r2SCAN on r2SCAN+rVV10 geometries predicts that a surface O atom (bonded to 3 Zr; 1.8 Å below the surface's top heavy atom; one of 4 alike) of fluorinated monoclinic ZrO2(001) with 7.5 × 10¹⁴ bridging F atoms/cm² has a ground-state q_Bader(O) of -1.32 e and a Q_Bader of O (final state, incl. core-hole charge) of -0.81 e. DFT (r2SCAN) gives an oxygen–hafnium defect pair (O_i–Hf_Si) in low quartz (silicon(IV) oxide) (charge -2, atom: O with 1 Si at 1.70 Å and 1 Hf at 2.01 Å, part of the defect) an O Bader charge q (ground state) of -1.47 e and a shift in the QTAIM atomic charge of O from its value in the defect-free crystal of 0.15 e. r2SCAN on r2SCAN+rVV10 geometries gives an O atom (bonded to O, and to 2 Co of the surface) of intact adsorbed O2 on clean (0001) surface of cobalt (coverage 1.19 per nm²) (remark: at best metastable, as a reacted form is lower) a ground-state q_Bader(O) of -0.57 e, a Q_Bader of O (final state, incl. core-hole charge) of -0.44 e, a site-resolved O spin moment in the electronic ground state of 0.16 Bohr magnetons, a site-resolved O spin moment after core-hole creation of 0.02 Bohr magnetons and an increase in the adsorbate's Bader electron population with the core hole (an overestimate of the charge transfer) of 0.81. r2SCAN on r2SCAN+rVV10 geometries predicts that a surface O atom (bonded to 2 Hf, and to Hf of the adsorbate; accepting an H bond from O; 0.7 Å below the adsorbate-free surface's top heavy atom) beside reacted HfCl4 (split into Cl3Hf (on Hf and O) and Cl (on Hf)) on hydroxylated monoclinic HfO2(-111), with 2.3 terminal OH and 2.3 bridging OH per nm² (coverage 0.76 per nm²) (remark: other products may be lower) has a ground-state q_Bader(O) of -1.30 e and a Q_Bader of O (final state, incl. core-hole charge) of -0.80 e. DFT (r2SCAN) predicts that a gallium-for-tin substitution in rutile tin(IV) oxide (P42/mnm) (charge -1) has an average Bader charge of 6 O atoms 2.0 Å from the defect center of -1.29 e, an average Bader charge of 2 Sn atoms 3.1 Å from the defect center of 2.57 e, an average Bader charge of 4 O atoms 3.6 Å from the defect center of -1.29 e and an average Bader charge of 3 Sn atoms 3.7 Å from the defect center of 2.57 e. DFT (r2SCAN) predicts that a platinum-for-aluminum substitution in corundum (aluminum(III) oxide) (charge -3, atom: O with 3 Al at 1.78 to 1.88 Å, 1 Pt at 1.96 Å and 1 O at 2.23 Å, 2.0 Å from the defect) has an O Bader charge q (ground state) of -1.51 e and a shift in the QTAIM atomic charge of O from its value in the defect-free crystal of 0.16 e. r2SCAN on r2SCAN+rVV10 geometries predicts that an O atom (in OH; bonded to H, and to C of the surface) of reacted atomic O (turned into OH (with H from the slab, on C)) on H/4H-SiC(000-1) (1 ML, atop C) (coverage 1.02 per nm²) (remark: other products may be lower) has a ground-state q_Bader(O) of -1.13 e, a Q_Bader of O (final state, incl. core-hole charge) of -0.72 e and an increase in the adsorbate's Bader electron population with the core hole (an overestimate of the charge transfer) of 0.36. DFT (r2SCAN) gives a gold-for-indium substitution in bixbyite diindium trioxide (charge +2, on the In site with 6 O at 2.18 Å, atom: O with 1 Au at 2.03 Å and 3 In at 2.23 to 2.29 Å, 2.0 Å from the defect) an O Bader charge q (ground state) of -1.06 e and a shift in the QTAIM atomic charge of O from its value in the defect-free crystal of 0.23 e. r2SCAN on r2SCAN+rVV10 geometries predicts that a surface O atom (bonded to H and In; donating an H bond to O; 0.4 Å above the adsorbate-free surface's top heavy atom) beside intact adsorbed SiMe2(NMe2)2 on non-crystalline InGaZnO4 carrying 6.9 OH per nm² of surface (coverage 0.86 per nm²) (remark: one small patch, and a learned potential made the glass; the surface is metastable, as it has a lower form; a bond of the surface opens) has a ground-state q_Bader(O) of -1.27 e and a Q_Bader of O (final state, incl. core-hole charge) of -0.80 e. DFT (r2SCAN) predicts that a native oxygen interstitial in β-gallium sesquioxide (charge 0, on the O site with 3 Ga at 1.84 to 1.94 Å) has a QTAIM charge of a single O atom 3.2 Å away from the defect centre of -1.30 e. DFT (r2SCAN) gives interstitial O in cubic Y2O3 (Ia-3) (charge +2) a QTAIM charge of a single O atom 3.1 Å away from the defect centre of -1.46 e, a QTAIM charge of a single O atom 3.2 Å away from the defect centre of -1.46 e, a QTAIM charge of a single O atom 3.3 Å away from the defect centre of -1.47 e, a QTAIM charge of a single Y atom 3.4 Å away from the defect centre of 2.20 e, an average Bader charge of 2 O atoms 3.5 Å from the defect center of -1.46 e and a QTAIM charge of a single O atom 3.6 Å away from the defect centre of -1.47 e. r2SCAN on r2SCAN+rVV10 geometries gives a surface O atom (bonded to Ti, and to Ti of the adsorbate; 0.3 Å above the adsorbate-free surface's top heavy atom) beside the adsorbed product of the step O-Ti(OiPr)3* + H2O → O-Ti(OH)(OiPr)2* + iPrOH (earlier: Ti(OiPr)4 binds at O-H and loses OiPr as iPrOH) on (001)-oriented anatase TiO2 after surface hydroxylation (4.7 × 10¹⁴ terminal OH groups/cm²) (coverage 0.78 per nm²) (remark: the real surface's full reconstruction is left out; the product may have lower forms) a ground-state q_Bader(O) of -1.06 e and a Q_Bader of O (final state, incl. core-hole charge) of -0.69 e. DFT (r2SCAN) predicts that a tin–oxygen divacancy (V_Sn–V_O) in tetragonal tin(II) oxide (charge 0, atom: O with 3 Sn at 2.09 to 2.13 Å, 2.5 Å from the defect) has an O Bader charge q (ground state) of -1.28 e and a shift in the QTAIM atomic charge of O from its value in the defect-free crystal of 0.04 e. DFT (r2SCAN) gives a scandium–oxygen divacancy (V_Sc–V_O) in cubic scandium sesquioxide (Ia-3) (charge -1, on the Sc site with 6 O at 2.08 to 2.16 Å, atom: O with 3 Sc at 1.97 to 2.04 Å, 2.4 Å from the defect) an O Bader charge q (ground state) of -1.30 e and a shift in the QTAIM atomic charge of O from its value in the defect-free crystal of 0.08 e. DFT (r2SCAN) predicts that an O atom (bonded to 2 Ti at 2.12 to 2.32 Å and 2 Zr at 2.13 to 2.17 Å; 2.9 Å from the defect's centre; 1.6 Å into the orthorhombic Hf0.5Zr0.5O2 from the electrode's outer plane that the polarization points towards) at Al on Ti's site (in the electrode's outer plane that the polarization points towards) in a stack of orthorhombic-phase Hf0.5Zr0.5O2 with TiN(111) top and bottom electrodes (remark: one small model of the interface; includes a wider rearrangement of the stack; atoms move off their sites; the stack's own moments are left out) has a q_Bader(O) in the ground state of -1.40 e and a number of extra electrons on the core-ionised atom in bands within approximately 1 eV of the Fermi level of -0.01. DFT (r2SCAN) predicts that a vacancy–sodium defect pair (V_O–Na_Zn) in zinc monoxide (charge +1, atom: O with 3 Zn at 1.91 to 1.92 Å and 1 Na at 2.16 Å, 2.2 Å from the defect) has an O Bader charge q (ground state) of -1.29 e and a shift in the QTAIM atomic charge of O from its value in the defect-free crystal of -0.02 e.